Calculated properties

Hf2TiMoSi4 in Pmmm, at 16 GPa | LDA | average DOS within approximately ±0.2 eV of the Fermi level 0.589 states/eV per atom
AlBP2 in P-4m2 | PBE | cell parameter a 3.499 Å | c-axis lattice parameter 5.238 Å | density ρ 2.583 g/cm3 | average distance from each atom to its closest neighbor 2.126 Å
WVS2Se2, 2D sheet | PBE | magnetic moment 0.01 μ_B/atom
TaNbBi2 in Imm2 | PBEsol | bulk modulus K 125 GPa
Pb3Cd2Se5 in C2/m, (001) biaxial strain, ε = -2% | HSE06@PBE | calculated min. direct gap 1.353 eV
Co4GeSi3 in R3, (0001) biaxial strain, ε = -1.5% | PBEsol | average volume per atom 10.7 Å3/atom
Ge9Si7 in Pm, (100) biaxial strain, ε = -2.4% | Tersoff (force field) | average volume per atom 20.7 Å3/atom
In4P2NSb in Cm | PET-MAD-S 1.6 (machine-learned potential) | Voigt–Reuss–Hill shear modulus 30.03 GPa | VRH Young's modulus 78.54 GPa | polycrystalline Poisson's ratio ν (Hill average) 0.308 | estimated Vickers hardness (empirical correlation) 4.535 GPa | polycrystalline longitudinal elastic wave velocity v_l 4.412 km/s | speed of sound (shear waves, polycrystal) 2.325 km/s
Mg2PbSn2S5 in I4/mmm, (001) in-plane biaxial strain of +2%, no out-of-plane cell relaxation | PBE (remark: doubtful: the gap is so narrow that the bands may be inverted) | average electron effective mass 0.15 mₑ
Ga2Al2GeO8 in C2/m, ε_[010] = +0.5%, uniaxial | PBEsol | average electron effective mass 0.33 mₑ
YPb2BiO6 in Fm-3m | LDA (remark: doubtful) | directional harmonic mean hole mass ⟨1/m_h*⟩⁻¹ 1.727 mₑ
Al4Te2SeS in P3 | r²SCAN+D3(BJ) | directional harmonic mean hole mass ⟨1/m_h*⟩⁻¹ 0.352 mₑ
NiAg in R-3m | r²SCAN | formation energy from the elements 0.33 eV/atom
InGa2Al2Sb5 in R3m, [11-20], [1-100] shear strain component = +3.6% | PBEsol | elastic strain energy 3.513 meV per atom | shear stress 1.044 GPa
In3GaSe2S2 in P3m1, -3.6% biaxial strain in the (0001) plane, other dimensions held | LDA | average electron effective mass 0.12 mₑ
ZrF4 in P2/c | r²SCAN+D3(BJ) | mean distance between the F site and its first-shell neighbors 2.117 Å